Within MACE-MPA-0 (machine-learned potential), TiTaCo2Al2Ni2 (space group Cm) is found to have a formation energy from the elements of -0.32 eV atom⁻¹. ZrPt2Se5Te (space group Cm) was studied in LDA (remark: doubtful: it includes the strain energy of another functional's geometry), where its formation energy from the elements equals -0.60 eV atom⁻¹. Sr2PtSn6 (space group P-3m1) was studied in PET-MAD-S 1.6 (machine-learned potential), where its formation energy from the elements equals -0.50 eV atom⁻¹. TiMo2SiC4 (space group P3m1) was studied in LDA (remark: doubtful: it includes the strain energy of another functional's geometry), where its formation energy from the elements equals 0.24 eV atom⁻¹. Within HSE06, Ga8As5N3 (space group I4/mmm) (remark: doubtful: it includes the strain energy of another functional's geometry) is found to have a formation energy from the elements of 0.40 eV atom⁻¹. Within optB88-vdW, ScAuZnIn (space group F-43m) (remark: doubtful: it includes the strain energy of another functional's geometry) is found to have a formation energy from the elements of -0.47 eV atom⁻¹. Within PBEsol, Hf12TeS3 (space group P1) is found to have a formation energy from the elements of -0.66 eV atom⁻¹. Zr4AgZn (space group P4/mmm) was studied in r²SCAN+SOC, where its formation energy from the elements equals -0.16 eV atom⁻¹. VNbO4 (space group Cmm2) was studied in HSE06 (remark: doubtful: it includes the strain energy of another functional's geometry), where its formation energy from the elements equals -2.69 eV atom⁻¹. Hf3TaS2Te6 (space group P2/m) was studied in HSE06+D3(BJ), where its formation energy from the elements equals -1.02 eV atom⁻¹. YLuS3 (space group Cmcm) was studied in LDA, where its formation energy from the elements equals -2.24 eV atom⁻¹. Within r²SCAN, HfZrNb2N4 (space group C2/m) is found to have a formation energy from the elements of -1.56 eV atom⁻¹. InGa2P3 (space group C2) was studied in PBEsol, where its formation energy from the elements equals -0.33 eV atom⁻¹. Fe2Zr3Si4 (space group C2/m) was studied in HSE06 (remark: doubtful: it includes the strain energy of another functional's geometry), where its formation energy from the elements equals -0.55 eV atom⁻¹. Within MACE-MPA-0 (machine-learned potential), EuRhSi3 (space group I4mm) is found to have a formation energy from the elements of -0.71 eV atom⁻¹. A freestanding sheet of Zr2Se3Te (space group C2/m) (1-layer) was studied in PET-OMAD-S (machine-learned potential) (remark: doubtful: it includes the strain energy of another functional's geometry), where its formation energy from the elements equals -1.20 eV atom⁻¹. Within HSE06, KTlInTiCl6 (space group R3) is found to have a formation energy from the elements of -1.58 eV atom⁻¹. Within LAK, LuHOS (space group P21/m) (remark: doubtful: it includes the strain energy of another functional's geometry) is found to have a formation energy from the elements of -2.26 eV atom⁻¹. Ru5Ir4 (space group I4/mmm) was studied in LDA (remark: doubtful: it includes the strain energy of another functional's geometry), where its formation energy from the elements equals 0.01 eV atom⁻¹. Within r²SCAN, Zn5In2Te8 (space group I-4m2) is found to have a formation energy from the elements of -0.53 eV atom⁻¹. Within PBEsol, CuHg2AlS4 (space group I-4) is found to have a formation energy from the elements of -0.50 eV atom⁻¹. Ca3Pd2Ga3Ge (space group P-62m) was studied in HSE06 (remark: doubtful: it includes the strain energy of another functional's geometry), where its formation energy from the elements equals -0.65 eV atom⁻¹. Within PBEsol, SnGe2SiTe8 (space group P-4) is found to have a formation energy from the elements of 0.01 eV atom⁻¹. A freestanding sheet of TaSnPt2Se8 (space group Pm) (1-layer) was studied in HSE06+D3(BJ) (remark: doubtful: it includes the strain energy of another functional's geometry), where its formation energy from the elements equals -0.34 eV atom⁻¹.